Formula; Theory; Result
AgCd₂GaS₄(010) deposited on Cu₂CdSiSe₄(010); r²SCAN+rVV10 with HSE06 band edges; "valence-band offset (AgCd₂GaS₄ minus Cu₂CdSiSe₄) -0.555 eV; conduction-band offset (AgCd₂GaS₄ minus Cu₂CdSiSe₄) 0.0966 eV"
I-42d CuPN2(110) on P21/c Ba2TiO4(001); r²SCAN+rVV10 with HSE06 band edges; "valence-band offset (CuPN₂ minus Ba₂TiO₄) 2.46 eV; conduction-band offset (CuPN₂ minus Ba₂TiO₄) -0.0115 eV"
Pn-3m SiC2N4(100) on P-4m2 AlGaAs2(100) [zincblende (110)], fit 3; r²SCAN+rVV10 with HSE06 band edges; "valence-band offset (SiC₂N₄ minus AlGaAs₂) -1.83 eV; conduction-band offset (SiC₂N₄ minus AlGaAs₂) 1.99 eV"
RbI(100) deposited on hexagonal MoTe₂(0001), lattice match 2; r²SCAN+rVV10 with HSE06 band edges; "valence-band offset (RbI minus MoTe₂) -0.936 eV; conduction-band offset (RbI minus MoTe₂) 2.46 eV"
SnS(100) deposited on CdTe(110); r²SCAN+rVV10 with HSE06 band edges; "valence-band offset (SnS minus CdTe) 0.534 eV; conduction-band offset (SnS minus CdTe) 0.471 eV"
Ca₄Bi₂O(001) deposited on trigonal La₂O₃(0001); r²SCAN+rVV10 with HSE06 band edges; "valence-band offset (Ca₄Bi₂O minus La₂O₃) 3.30 eV; conduction-band offset (Ca₄Bi₂O minus La₂O₃) -1.05 eV"
AlF₃(011̄2) deposited on Ge(111), lattice match 3; r²SCAN+rVV10 with HSE06 band edges; "valence-band offset (AlF₃ minus Ge) -7.41 eV; conduction-band offset (AlF₃ minus Ge) 2.66 eV"
Cc Cu2SiSe3(010) on F-43m AlP(110); r²SCAN+rVV10 with HSE06 band edges; "valence-band offset (Cu₂SiSe₃ minus AlP) 1.09 eV; conduction-band offset (Cu₂SiSe₃ minus AlP) 0.236 eV"